First-principles data

Crystal & Case & Functional & Remark & Result \\
\hline
layered h-Al$_{0.75}$Sc$_{0.25}$N (constrained flat) doped with 4.17 cat.% Ca and with O on 4.17% of the anion sites & cell and ions relaxed to zero stress, single Al$_{34}$Sc$_{12}$Ca$_2$N$_{46}$O$_2$ SQS cell & PBEsol & not checked against measurements & unit-cell dimension a 3.416 angstrom; unit-cell edge c 4.305 angstrom \\
rock salt GaN with Ca on 8.33% of the cation sites and Sn on 8.33% of the cation sites & stress-free, one quasi-random Ga40Ca4Sn4N48 cell & r²SCAN+rVV10 & not checked against measurements & unit-cell dimension a 4.314 angstrom \\
NaCl-type ZnS with Mg substituting 33.3% of the cations & cell and ions relaxed to zero stress, single Zn$_{32}$Mg$_{16}$S$_{48}$ SQS cell & LDA & not checked against measurements & unit-cell dimension a 5.026 angstrom \\
perovskite SrHfO3 with 2 Nd for Sr and 1 Sr vacancy in 8 formula units & lowest arrangement found, stress-free, space group Pm, pseudocubic axes a ≤ b ≤ c & PBEsol & not checked against measurements & length of lattice vector a 4.036 angstrom; cell parameter along the b axis 4.053 angstrom; cell parameter along the c axis 4.067 angstrom; cell volume per formula unit 66.51 Å³; average cation–anion–cation bond angle between linked octahedra 154.5 °; largest deviation of α, β or γ from 90° 0.7 ° \\
polar orthorhombic (Pca21) HfO2 with La on 3.12% of the cation sites and H on 1.56% of the anion sites & stress-free, one quasi-random Hf31LaO63H cell & r²SCAN & not checked against measurements & unit-cell dimension a 5.259 angstrom; unit-cell edge b 5.047 angstrom; unit-cell edge c 5.078 angstrom \\
Ruddlesden-Popper form of Ba$_5$Hf$_4$O$_{13}$ & unstressed I4/mmm phase, ideal Ruddlesden-Popper setting with a ≤ b & r²SCAN+rVV10 & - & length of lattice vector a 4.163 angstrom; cell parameter along the b axis 4.163 angstrom; cell parameter along the c axis 38.391 angstrom; cell volume per formula unit 332.66 Å³ \\
zb-ZnS:Cd with Cd on 41.7% of cation sites & cell and ions relaxed to zero stress, single Zn$_{28}$Cd$_{20}$S$_{48}$ SQS cell & r²SCAN+rVV10 & not checked against measurements & unit-cell dimension a 5.564 angstrom \\
wurtzite GaN with 16.7% Fe on the cation sublattice & cell and ions relaxed to zero stress, single Ga$_{40}$Fe$_8$N$_{48}$ SQS cell & r²SCAN+rVV10 & not checked against measurements; an electronic state is unsure & unit-cell dimension a 3.187 angstrom; unit-cell edge c 5.181 angstrom \\
layered hexagonal (held flat) Al0.67Sc0.33N with Zn on 2.08% of the cation sites and Si on 2.08% of the cation sites & stress-free, one quasi-random Al30Sc16SiZnN48 cell & r²SCAN+rVV10 & not checked against measurements & unit-cell dimension a 3.429 angstrom; unit-cell edge c 4.282 angstrom \\
rock salt AlN with Zn on 8.33% of the cation sites and Sn on 8.33% of the cation sites & stress-free, one quasi-random Al40Zn4Sn4N48 cell & r²SCAN+rVV10 & not checked against measurements & unit-cell dimension a 4.116 angstrom \\
h-BN-like Al$_{0.75}$Sc$_{0.25}$N with 6.25% Si and 2.08% compensating vacancies on the cation sublattice, constrained to be planar & wz (0001) in-plane lattice, ε$_∥$ = +2%, 1 SQS, Al$_{32}$Sc$_{12}$Si$_3$N$_{48}$ & r²SCAN & not checked against measurements & unit-cell dimension a 3.280 angstrom; unit-cell edge c 4.406 angstrom \\
vacancy-compensated In-doped rocksalt Zn$_{0.67}$Mg$_{0.33}$O (In on 4.17% and vacancies on 2.08% of all cation sites) & cell and ions relaxed to zero stress, single Zn$_{29}$Mg$_{16}$In$_2$O$_{48}$ SQS cell & r²SCAN+rVV10 & not checked against measurements & unit-cell dimension a 4.252 angstrom \\
polar Pca2₁ Hf$_{0.75}$Zr$_{0.25}$O$_2$ containing Y on 12.5% of cation sites together with compensating O-site vacancies on 3.12% of O sites & cell and ions relaxed to zero stress, single Hf$_{21}$Zr$_7$Y$_4$O$_{62}$ SQS cell & HSE06 & not checked against measurements & unit-cell dimension a 5.261 angstrom; unit-cell edge b 5.078 angstrom; unit-cell edge c 5.126 angstrom \\
(Ba, Zr) co-substituted perovskite SrTiO$_3$ (4 Ba on Sr sites and 4 Zr on Ti sites per 8 formula units) & stress-free P1 structure, one SQS configuration, axes of the pseudocubic cell with a ≤ b ≤ c & LDA & not checked against measurements & length of lattice vector a 3.990 angstrom; cell parameter along the b axis 4.020 angstrom; cell parameter along the c axis 4.021 angstrom; cell volume per formula unit 64.50 Å³; average cation–anion–cation bond angle between linked octahedra 166.8 °; largest deviation of α, β or γ from 90° 0.1 ° \\
perovskite (BaZrO$_3$)_8 cell with La occupying 2 of the Ba positions and 1 more left vacant & lowest-energy configuration found, zero stress, space group Pm, pseudocubic axes with a ≤ b ≤ c & LDA & not checked against measurements & length of lattice vector a 4.097 angstrom; cell parameter along the b axis 4.102 angstrom; cell parameter along the c axis 4.119 angstrom; cell volume per formula unit 69.23 Å³; average cation–anion–cation bond angle between linked octahedra 162.5 °; largest deviation of α, β or γ from 90° 0.1 ° \\
periodic (110) heterostructure of alternating SrTiO$_3$ and CaTiO$_3$ perovskite layers & 3 and 1 cation planes in turn, stress-free, space group Pnc2, pseudocubic axes a ≤ b & LDA & not checked against measurements & length of lattice vector a 3.828 angstrom; cell parameter along the b axis 3.828 angstrom; cell parameter along the c axis 3.858 angstrom; cell volume per formula unit 56.52 Å³; average cation–anion–cation bond angle between linked octahedra 163.8 ° \\
zinc blende Al0.75Sc0.25N with C on 4.17% of the anion sites and O on 4.17% of the anion sites & stress-free, one quasi-random Al36Sc12C2N44O2 cell & r²SCAN+rVV10 & not checked against measurements & unit-cell dimension a 4.497 angstrom \\
zinc-blende-type GaN alloyed with Zn and Ge at cation fractions of 25% and 25%, respectively & cell and ions relaxed to zero stress, single Ga$_{24}$Zn$_{12}$Ge$_{12}$N$_{48}$ SQS cell & PBEsol & not checked against measurements & unit-cell dimension a 4.503 angstrom \\
layered hexagonal (held flat) AlN with Mg on 8.33% of the cation sites and Ti on 8.33% of the cation sites & clamped to the wurtzite phase's (0001) plane at -1% biaxial strain, one quasi-random Al40Mg4Ti4N48 cell & r²SCAN+rVV10 & not checked against measurements & unit-cell dimension a 3.116 angstrom; unit-cell edge c 4.456 angstrom \\
cation-deficient wurtzite ZnO with 4.17% of cation sites vacant to compensate Sc on 8.33% of cation sites & cell and ions relaxed to zero stress, single Zn$_{42}$Sc$_4$O$_{48}$ SQS cell & PBEsol & - & unit-cell dimension a 3.265 angstrom; unit-cell edge c 5.149 angstrom \\
TiO$_2$ (anatase, 16 f.u.) with Ti partially replaced by 1 In and 1 Sb & relaxed to zero stress, lowest-energy configuration sampled, SG P1, axes as in ideal anatase, a ≤ b & PBEsol & not checked against measurements & length of lattice vector a 3.788 angstrom; cell parameter along the b axis 3.802 angstrom; cell parameter along the c axis 9.719 angstrom; cell volume per formula unit 34.99 Å³; largest deviation of α, β or γ from 90° 0.1 ° \\
TiO$_2$ in the rutile structure with Sc on 2 of the Ti sites and 1 O site left vacant in 8 formula units & pseudomorphic (110) film on SnO$_2$, lowest-energy arrangement identified, monoclinic Cm, parent rutile axes, a ≤ b & PBEsol & not checked against measurements; for one orientation of the dopants; the film keeps a shear from its dopants' order & length of lattice vector a 4.598 angstrom; cell parameter along the b axis 4.661 angstrom; cell parameter along the c axis 3.214 angstrom \\